## Si vacancy near the interface of SiO2 on Si(001) under 1.5% biaxial tension, 7.6 Å into Si from interface 1, 4-fold Si-coordinated site
HSE results
remark: one site in one model; this method missed its lab check
(0/-1) charge transition level above the a-SiO₂ VBM: 4.05 eV
thermodynamic transition level (0/-1), energy below the conduction band minimum of amorphous SiO₂: 3.42 eV